DFT results

[GGA-PBEsol] rhombohedral Cd1 Hg3 Te5 Zn1 (R3m), (11-20)-oriented surface, 6.8 Å thin film: electron affinity = 3.98 eV
[MS0] NdTeCl, (001) film, about 8 Å thick: electron affinity = 5.28 eV
[optB88-vdW] Sn3Ge3Si (Cm), neutral Si vacancy (next to 1 Ge, 1 Si and 2 Sn), 42-atom cell (remark: doubtful: a label or description may not fit the structure that was computed): density of states within about 0.4 eV of the Fermi level = 0.206 states/eV per atom
[r²SCAN] BaZrWN4 (P21/m), (100) surface, 10.9 Å film: surface energy = 0.99 J/m2
[HSE] monoclinic Au1 In1 Sn1 (Cm), V_Au× defect (site 1 of 4), 36 atoms per supercell, pure elements as reference (remark: doubtful: it includes the strain energy of another functional's geometry): formation energy = 1.12 eV
[GGA-PBEsol] In2F3 (C2/m): transverse speed of sound in a polycrystal = 1.714 km/s, elastic Debye temperature = 217.9 K
[HISS] Pt3Ag (R-3m), (11-20) surface, 5.5 Å film: work function = 5.33 eV
[r2SCAN-L] orthorhombic Co1 Cr1 Hf1 (Amm2), Fe_Co defect (next to 2 Co, 4 Cr and 6 Hf), 1/12 substitution (remark: doubtful: it includes the strain energy of another functional's geometry): substitution energy = 0.20 eV
[r2SCAN+D4] tetragonal At1 F1 Ra1 (P4/nmm), O_F defect, 1/8 substitution: substitution energy = 3.84 eV
[HISS] tetragonal B2 Mn3 (P4/mbm), (1 0 1)-oriented surface, 6.4 Å thin film (remark: doubtful): work function = 4.10 eV
[LDA] monoclinic Ga23 Ge3 Li1 (C2): density of states within about 0.4 eV of the Fermi level = 0.393 states/eV per atom
[TASK] tetragonal Ir1 Rh1 Y2 (P4/mmm), Au_Rh defect, 1/8 substitution: density of states within about 0.4 eV of the Fermi level = 0.389 states/eV per atom